Simulation summary

With HSE06-D3(BJ), we obtain for the band of the Si-O stretch of OH bonded to Hf and Si (one mode per cell) at the reacting site before the step O-HfCl3* + H2Se → O-HfCl2(SeH)* + HCl (earlier: HfCl4 binds at O-H and loses Cl as HCl) on α-cristobalite SiO₂(101) surface with 4.9 single silanol groups per nm² (computational cell 1.6 nm² in area) (remark: such values missed their lab check in r2SCAN+rVV10; less sure, as it couples to atoms that were held) a harmonic wavenumber of 839 cm-1.